Computed values

| compound | space group | system | method | remark | result |
|---|---|---|---|---|---|
| rhombohedral perovskite NbKO₃ | - | Mn replacing Nb (MnNb), sublattice concentration 1/7 | r²SCAN-L | - | maximum local spin moment 2.582 μ_B |
| K₄HClBr₂ | P2/m | O replacing Cl (OCl), sublattice concentration 1/4 | PBEsol | doubtful: differences from other cells or methods may come from unequal k-meshes, smearings or other settings | maximum local spin moment 0.792 μ_B |
| calcium cobalt fluoride CaCoF₄ | I4₁/a | (0 0 1) surface, 8.2 Å thick film | PBEsol | - | maximum local spin moment 2.543 μ_B |
| cobalt nickel oxide Co₃Ni₂O₈ | C2/m | - | HSE06 | - | maximum local spin moment 1.550 μ_B |
| zirconium molybdenum oxide ZrMoO₄ | Cmmm | (1 0 0) surface, 13.4 Å thick film | HISS | - | maximum local spin moment 1.252 μ_B |
| uranium palladium sulfide U₂PdS₄ | Fdd2 | - | BEEF-vdW | - | maximum local spin moment 2.049 μ_B |
| MnK₂GeF₆ | R-3 | (10-10) surface, 5.2 Å thick film | HSE06 | - | maximum local spin moment 4.264 μ_B |
| BiNdSbO₄I | I4/mmm | - | r2SCAN | - | maximum local spin moment 2.676 μ_B |
| cubic La₂O₃ | - | W replacing La (WLa) (site 1 of 2), sublattice concentration 1/16 | HSE06 | doubtful: differences from other cells or methods may come from unequal k-meshes, smearings or other settings | maximum local spin moment 1.794 μ_B |
| Sr3Fe2PbO9 | P-3m1 | - | HSE06 | - | maximum local spin moment 3.700 μ_B |
| Mn2GeI6 | P-31m | sheet, 2 layers | HSE06 | not the ground state | maximum local spin moment 4.539 μ_B |
| SrRhF6 | R-3m | (11-20) surface, 3.6 Å film | r2SCAN | - | maximum local spin moment 0.648 μ_B |
| rubidium manganese iodide Rb₂MnI₆ | Fm-3m | (1 1 1) surface, 12.8 Å thick film | PBEsol+SOC | - | maximum local spin moment 3.304 μ_B; largest magnitude of the atomic orbital moment μL 0.092 μ_B |
| HCrO₂ | Pc | - | r2SCAN | - | maximum local spin moment 2.527 μ_B |
| intermetallic CoNi₃Cu₂ | P4mm | - | HSE06 | doubtful: the cells may be in different spin or electronic states, so their differences needn't come from the stated change | maximum local spin moment 2.185 μ_B |
| intermetallic Fe₄Co₃ | R-3m | (0001) surface, 17.0 Å thick film | r²SCAN+rVV10 | - | maximum local spin moment 3.271 μ_B |
| chromium gallium selenide CrGaSe₃ | P-1 | - | LDA | - | maximum local spin moment 3.313 μ_B |
| tantalum niobium chromium nitride Ta₂Nb₂CrN₅ | I4mm | (1 1 0) surface, 8.6 Å thick film | HSE06 | not the ground state | maximum local spin moment 3.206 μ_B |
| copper rhodium fluoride CuRhF₆ | P-31c | - | r2SCAN | - | maximum local spin moment 0.999 μ_B |
| manganese gallium selenide Mn₂Ga₂Se₅ | P-3m1 | 2D slab, 2 layers thick | HSE06 | not the ground state | maximum local spin moment 4.596 μ_B |
| hafnium vanadium oxide HfV₂O₆ | C2/m | (1 1 0) surface, 6.5 Å thick film | r2SCAN | - | maximum local spin moment 0.862 μ_B |
| potassium lithium copper chloride KLiCu₂Cl₄ | I222 | neutral Cl vacancy (VCl), 32 atoms/cell | r²SCAN+D3(BJ) | doubtful: the result may have an error that comes from the set-up or the analysis | maximum local spin moment 0.133 μ_B |
| EuHBr | P4/nmm | (1 0 0) surface, 4.1 Å thick film | PBEsol+SOC | - | maximum local spin moment 6.610 μ_B; largest magnitude of the atomic orbital moment μL 0.112 μ_B |
| Rb2LiCrBr6 | P-3m1 | (10-10) surface, 12.6 Å film | r²SCAN+rVV10 | - | maximum local spin moment 2.945 μ_B |